First-principles data

## LiFeO3 in R-3, no. 148
PBEsol+SOC results
total magnetic moment per atom: 0.00 Bohr magnetons per atom

## Sr2RuAlO6 in Fm-3m, no. 225, +1% biaxial strain in the (001) plane
DFT-HSE06 results
remark: not the ground state
total magnetic moment per atom: 0.30 Bohr magnetons per atom